First-principles data

r2SCAN meta-GGA run on W4Ir4MnCo7 [Pm], middle pair finished: density of states within about 0.4 eV of the Fermi energy = 0.601 states/eV per atom, spin polarisation of the electronic states near the Fermi level = -3.66 %, net spin magnetic moment per cell = 18.3 μB, maximum local spin moment = 3.223 μB, defect–defect interaction energy (negative if attractive) = 0.104 eV
DFT (PBEsol) run on Au1 Ba2 Mg1 [R3m, rhombohedral], Pb_Mg, 1 in every 7 substituted finished: density of states within about 0.4 eV of the Fermi energy = 0.927 states/eV per atom